With r2SCAN meta-GGA, we obtain for B2PAs [No. 115] (-3.6% uniaxial strain along [100]) a strain energy of 20.11 meV/atom and a uniaxial tensile stress (negative in compression) of -14.47 GPa. With r2SCAN meta-GGA, we obtain for Cs2GeCl5I [No. 107] (+0.75% biaxial strain in the (110) plane) a strain energy of 0.203 meV/atom and a half-trace of the in-plane stress tensor (compression negative) of 0.129 GPa. With DFT (PBEsol), we obtain for Pb2SnSSe2 [No. 164] (+1% biaxial strain in the (10-10) plane) a strain energy of 1.443 meV/atom and a half-trace of the in-plane stress tensor (compression negative) of 0.856 GPa. Calculations on MgCd2O3 [No. 164] (+1.5% biaxial strain in the (0001) plane) with DFT (PBEsol) yield a strain energy of 3.618 meV/atom and a half-trace of the in-plane stress tensor (compression negative) of 3.397 GPa. Calculations on Al3GaP2As2 [No. 38] (+1.6% uniaxial strain along [100]) with r2SCAN meta-GGA yield a strain energy of 2.174 meV/atom and a uniaxial tensile stress (negative in compression) of 1.999 GPa. Calculations on GeSi8C [R3m] (+1.5% biaxial strain in the (10-10) plane, other dimensions held) with HSE06 hybrid DFT yield a strain energy of 6.497 meV/atom and a half-trace of the in-plane stress tensor (compression negative) of 3.681 GPa. With SevenNet-l3i5 (machine-learned potential), we obtain for IrNi5 [No. 65] (-1.5% biaxial strain in the (010) plane) a strain energy of 3.918 meV/atom and a half-trace of the in-plane stress tensor (compression negative) of -3.803 GPa. With PET-OMAD-S+D3(BJ) (machine-learned potential), we obtain for Be2Hg2STe3 [Pmm2] (-2% biaxial strain in the (001) plane) a strain energy of 3.987 meV/atom and a half-trace of the in-plane stress tensor (compression negative) of -1.351 GPa. Calculations on ordered Mg0.125Zn0.875O [No. 156] (-3% biaxial strain in the (0001) plane) with DFT (PBEsol) yield a strain energy of 14.50 meV/atom and a half-trace of the in-plane stress tensor (compression negative) of -6.665 GPa. Calculations on In2TaNbO8 [No. 3] (+0.75% biaxial strain in the (010) plane) with PET-OMAD-S (machine-learned potential) yield a strain energy of 1.130 meV/atom and a half-trace of the in-plane stress tensor (compression negative) of 2.000 GPa. Calculations on Mg2ZnO3 [No. 139] (-1.6% uniaxial strain along [001]) with AM05 yield a strain energy of 1.791 meV/atom and a uniaxial tensile stress (negative in compression) of -3.998 GPa. With HSE06 hybrid DFT, we obtain for D019 Fe3Ga (+0.8% uniaxial strain along [0001]) (remark: doubtful) a strain energy of 0.777 meV/atom and a uniaxial tensile stress (negative in compression) of 2.080 GPa. Calculations on SrNbNO2 [No. 108] (-1% uniaxial strain along [110]) with r²SCAN+rVV10 yield a strain energy of 1.074 meV/atom and a uniaxial tensile stress (negative in compression) of -2.598 GPa. Calculations on Heusler Co2MnGa [No. 225] (+1.6% uniaxial strain along [110]) with MACE-MPA-0 (machine-learned potential) yield a strain energy of 2.299 meV/atom and a uniaxial tensile stress (negative in compression) of 3.910 GPa. Calculations on CdInGaSe2Te2 [No. 5] (-1.2% uniaxial strain along [001]) with AM05 yield a strain energy of 0.425 meV/atom and a uniaxial tensile stress (negative in compression) of -0.319 GPa. Calculations on hexagonal diamond Si [P63/mmc] (-0.5% uniaxial strain along [0001]) with r2SCAN meta-GGA yield a strain energy of 0.345 meV/atom and a uniaxial tensile stress (negative in compression) of -1.101 GPa.